At the PET-OMAD-S (machine-learned potential) level, the (010) face of brookite (titanium(IV) oxide) (13.8-Å-thick slab) shows an E_surf of 1.01 J m-2. When TiO2 (brookite, Pbca) is measured, the mean surface energy is 1 J/m² (calorimetry).
At the DFT-LDA level, the (0001) face of dhcp metallic silver (16.5-Å-thick slab) shows an E_surf of 1.15 J m-2. In the lab, Ag (Fm-3m) shows a mean surface energy of 1.14 J/m² (crystal-vapor).
According to DFT (PBE), the (112̄0) face of trigonal GaAlBAs₃ (space group P3m1) (7.7-Å-thick slab) has an E_surf of 0.46 J m-2.
At the PET-OMat-S (machine-learned potential) level, the (110) face of tetragonal potassium sodium chloride K₂NaCl₃ (space group I4/mmm) (12.4-Å-thick slab) shows an E_surf of 0.09 J m-2.
At the DFT (PBEsol) level, the (100) face of orthorhombic hafnium titanate (space group Pmn2₁) (3.9-Å-thick slab) (remark: doubtful: it includes the strain energy of another functional's geometry) shows an E_surf of 0.49 J m-2.
According to MACE-MPA-0 (machine-learned potential), the (010) face of monoclinic CuTe₂Br (space group P2₁/c) (7.2-Å-thick slab) has an E_surf of 0.18 J m-2.
At the DFT (PBE) level, the (100) face of orthorhombic intermetallic AgCu₂Sn (space group Ama2) (8.9-Å-thick slab) shows an E_surf of 0.70 J m-2.
According to PBE+D3(BJ), the (112̄0) face of trigonal Hg₃S₂Te (space group P3m1) (6.6-Å-thick slab) (remark: doubtful: it includes the strain energy of another functional's geometry) has an E_surf of 0.30 J m-2.
According to r2SCAN meta-GGA, the (111) face of cubic iridium silicide IrSi₂ (space group Fm3̄m) (16.4-Å-thick slab) has an E_surf of 1.14 J m-2.
According to PET-OMat-S (machine-learned potential), the (100) face of orthorhombic Na₃LiAgCl₃Br₂ (space group Imm2) (6.0-Å-thick slab) has an E_surf of 0.29 J m-2.
At the DFT-LDA level, the (11-20) surface of GaAlN2 (space group P3m1) (6.3 Å film) (remark: doubtful: it includes the strain energy of another functional's geometry) shows an E_surf of 2.37 J m-2.
At the revPBE level, the (001) face of NaCl-type lutetium monobismuthide (15.5-Å-thick slab) (remark: doubtful: it includes the strain energy of another functional's geometry) shows an E_surf of 0.44 J m-2.